Simulation summary

Compound & Symmetry & Case & Theory & Remark & Enthalpy relative to the P63/mmc structure [meV/atom] \\
\hline
HfN & P-6m2 & at 5 GPa & DFT-LDA & doubtful: it includes the strain energy of another functional's geometry & 378.9 \\